DFT results

| formula | symmetry | case | method | remark | result |
|---|---|---|---|---|---|
| intermetallic CaMgAg4 | F-43m | point defect Cd_Mg, 1-in-4 replacement | r2SCAN meta-GGA | - | substitution energy -0.03 eV |
| molybdenum nitride Mo2N3 | Cm | (010) slab, 12.8 Å slab | vdW-DF2 | doubtful: it includes the strain energy of another functional's geometry | surface energy 2.06 J/m² |
| intermetallic Fe12PtPd3 | Im-3m | point defect Cd_Pd, 1-in-6 replacement | r2SCAN meta-GGA | - | density of states within about 0.4 eV of the Fermi level 0.852 states/eV per atom; spin polarisation near the Fermi level -70.42 %; net spin moment of the cell 71.23 μB; largest spin moment on one atom 2.953 μB |
| Ag4Bi3SbO4S4 | I4mm | - | r²SCAN+D3(BJ) | - | volume 17.3 Å³ per atom |